PBEsol gives diffusion of the Mo self-interstitial along the (103)[010] symmetric tilt grain boundary in C11b MoSi2 (remark: not checked against measurements) a segregation energy from the same defect in bulk MoSi2 (negative if bound) of -2.17 eV.

PBEsol gives diffusion of the pair of substitutional S and a vacancy on Si sites along the coincidence interface of tetragonal MoSi2(110) with Ru(0001) (7:19 interface supercell, azimuthal rotation 4.2°, misfit strain of 1.6% and 1.3% taken up by Ru) (remark: the same calculation in r2SCAN missed its lab check; an idealized interface) a segregation energy from the same defect in bulk MoSi2 (negative if bound) of -0.94 eV.